Computed values

crystal	system	theory	remark	thermodynamic threshold (T = 0 K) [eV]
gas-phase dissociative electron attachment e⁻ + ZnMe(hmds) → Zn(hmds)⁻ + CH3	hmds: bis(trimethylsilyl)amido	B2GP-PLYP-D3(BJ)//ωB97X-D3(BJ)	not checked against measurements	1.45
gas-phase dissociative ionization e⁻ + SiH(NEt2)2 → Si(NEt2)2 + H⁺ + 2 e⁻	-	PBE0-D3(BJ)//ωB97X-D3(BJ)	not checked against measurements	15.60
gas-phase dissociative electron attachment e⁻ + Me2SO2 → CH3SO2 + CH3⁻	parent molecule: dimethyl sulfone	r2SCAN-D4//ωB97X-D3(BJ)	not checked against measurements	2.81
gas-phase dissociative ionization e⁻ + SiF3(hfac) → SiF3 + hfac⁺ (rearranged) + 2 e⁻	hfac: hexafluoroacetylacetonato	PBE0-D3(BJ)//ωB97X-D3(BJ)	not checked against measurements	14.49
the gas-phase dissociative electron attachment e⁻ + Ta(O)H2 → Ta(O)H⁻ + H	-	B2GP-PLYP-D3(BJ)//ωB97X-D3(BJ)	not checked against measurements; spin-contaminated	2.03
gas-phase dissociative electron attachment e⁻ + SiMeBr → SiBr + CH3⁻	-	B2GP-PLYP-D3(BJ)//ωB97X-D3(BJ)	not checked against measurements	3.05
electron-induced heterolytic cleavage SiF2Br2 → SiFBr2⁺ + F⁻ in the gas phase	-	B2GP-PLYP-D3(BJ)//ωB97X-D3(BJ)	not checked against measurements	11.07
the gas-phase dissociative electron attachment e⁻ + IrO2Cl2 → IrOCl2 + O⁻	-	PBE0-D3(BJ)//ωB97X-D3(BJ)	not checked against measurements	1.73
fragmentation of an isolated TaO(NH2) molecule into TaO⁻ and NH2 upon electron attachment	-	B2GP-PLYP-D3(BJ)//ωB97X-D3(BJ)	not checked against measurements; spin-contaminated	3.33
the gas-phase ion-pair formation e⁻ + MoHCl4 → MoCl4⁺ + H⁻ + e⁻	-	PBE0-D3(BJ)//ωB97X-D3(BJ)	not checked against measurements	9.45
I atom elimination from BBrI upon gas-phase electron capture to leave the BBr⁻ anion	-	ωB97M-V//ωB97X-D3(BJ)	not checked against measurements	1.66
Br atom elimination from GaBrI upon gas-phase electron capture to leave the GaI⁻ anion	-	CCSD(T)//ωB97X-D3(BJ)	not checked against measurements	1.09
gas-phase dissociative electron attachment e⁻ + ZrMeCl → ZrCl⁻ + CH3	-	CCSD(T)//ωB97X-D3(BJ)	not checked against measurements; a ground state's spin is unsure	1.88
gas-phase dissociative electron attachment e⁻ + InMe(OH) → In(OH) + CH3⁻	-	CCSD(T)//ωB97X-D3(BJ)	not checked against measurements	0.53
dissociative electron attachment to gas-phase OsO2 yielding O⁻ and OsO	-	r2SCAN-D4//ωB97X-D3(BJ)	not checked against measurements; a ground state's spin is unsure; lacks the spin-orbit correction	5.36
H atom elimination from VH4 upon gas-phase electron capture to leave the VH3⁻ anion	-	CCSD(T)//ωB97X-D3(BJ)	not checked against measurements	0.31